Calculations on Sr2RuTiO6 (#87) with MACE-MPA-0 (machine-learned potential) yield a lowest ω_opt(Γ) (< 0 if imaginary) of 15.31 cm-1.